First-principles data

Compound & Symmetry & System & Theory & Remark & Formation enthalpy [eV] \\
\hline
In$_{2}$GaAsSb$_{2}$ & Pmn2$_{1}$ & neutral In monovacancy (V$_{In}$) (next to 3 As and 1 Sb), 24-atom cell, from the pure elements & DFT-LDA & doubtful: it includes the strain energy of another functional's geometry & 3.1 \\